Computed values

## ScGe2(010) deposited on Pd4Se(001)
r2SCAN+rVV10 results
interface separation energy: 3.94 J/m^2
shortest film–substrate distance: 2.47 Å
Φ(ScGe2) − Φ(Pd4Se): 0.361 eV

## NaErS2(0001) deposited on SrZnO2(001)
r2SCAN+rVV10 results
interface separation energy: 0.599 J/m^2
shortest film–substrate distance: 2.15 Å
interface dipole barrier: -0.807 eV

## β-W(100) deposited on Ta2Si(101)
r2SCAN+rVV10 results
interface separation energy: 5.44 J/m^2
shortest film–substrate distance: 2.45 Å
Φ(W) − Φ(Ta2Si): 1.14 eV

## Pm-3m RuAl(110) on P63/m Nb3S4(10-10)
r2SCAN+rVV10 results
interface separation energy: 2.05 J/m^2
shortest film–substrate distance: 2.47 Å
Φ(RuAl) − Φ(Nb3S4): 1.20 eV

## Pa-3 SrN2O6(100) on Pnma CaTiO3(010)
r2SCAN+rVV10 results
interface separation energy: 0.708 J/m^2
shortest film–substrate distance: 2.17 Å
interface dipole barrier: 0.830 eV

## BeO(11-20) deposited on ε-GaSe(0001)
r2SCAN+rVV10 results
interface separation energy: 0.304 J/m^2
shortest film–substrate distance: 3.11 Å
interface dipole barrier: 0.0825 eV

## I4/m Nb5Se4(100) on Pm-3m LaMg(110)
r2SCAN+rVV10 results
interface separation energy: 1.30 J/m^2
shortest film–substrate distance: 2.66 Å
Φ(Nb5Se4) − Φ(LaMg): 0.734 eV

## Nb3Se4(10-10) deposited on V3Si(100)
r2SCAN+rVV10 results
interface separation energy: 2.29 J/m^2
shortest film–substrate distance: 2.52 Å
Φ(Nb3Se4) − Φ(V3Si): -0.251 eV

## Ti(0001) deposited on MnPS3(001)
r2SCAN+rVV10 results
remark: this method failed a lab check: work of separation
interface separation energy: 4.22 J/m^2

## MgTe2(110) deposited on BaSnO3(110)
r2SCAN+rVV10 results
interface separation energy: 1.08 J/m^2
shortest film–substrate distance: 1.96 Å
interface dipole barrier: 0.708 eV

## Ti5Si4(001) deposited on Ba2ZrO4(001)
r2SCAN+rVV10 results
remark: this method failed a lab check: work of separation
interface separation energy: 1.36 J/m^2

## AlN(0001)A deposited on SiC(111)B (F-43m)
r2SCAN+rVV10 results
interface separation energy: 7.23 J/m^2
shortest film–substrate distance: 1.89 Å
interface dipole barrier: -0.552 eV